DFT results

Task: estimate the r2SCAN, from the optical spectrum result for ScBeB (P63/mmc).
Answer: Drude plasma energy ħω_p 3.84 eV